crystal  space group  theory  theoretical band gap [eV]  observed
zinc-blende cadmium(II) sulfide  F-43m  PBE+D3  1.0  band gap 2.42 eV (sphalerite, 298 K)
alpha-quartz beryllium difluoride  -  r2SCAN+rVV10  9.3  -